Calculations on FeHfF6 in R-3m with PET-OMat-S (machine-learned potential) yield a lowest ω_opt(Γ) (< 0 if imaginary) of 23.89 cm-1.